First-principles data

crystal & space group & case & theory & result \\
\hline
HSnPO₃ & Cc & two-dimensional crystal, 2 layers & rev-vdW-DF2 & calculated band gap 3.7 eV \\
Sc-Ta-Ru compound ScTaRu₂ & Fm3̄m & (110) facet, 11.1 Å film & PBEsol & surface energy 2.6 J/m2 \\